DFT results

HSE06//r²SCAN+rVV10 predicts that HF-adsorbed β-Si3N4(0001) (1.3 HF per nm², starting termination 6.0 F and 6.0 NH per nm²) (1.50 nm^2 surface supercell) (remark: a rebuilt layer, which a real surface needn't reach) has an E_LUMO − E_vac for the upper half of the slab of -0.76 eV.